| formula | symmetry | theory | result |
|---|---|---|---|
| C24H40O2 | P-1 | r2SCAN+rVV10 | heat of formation -0.14 eV atom⁻¹ |
| RbSrScF6 | Imma | DFT-HSE06 | calculated E$_{g}$ (direct) 8.33 eV; calculated E$_{g}$ (with SOC) 8.32 eV |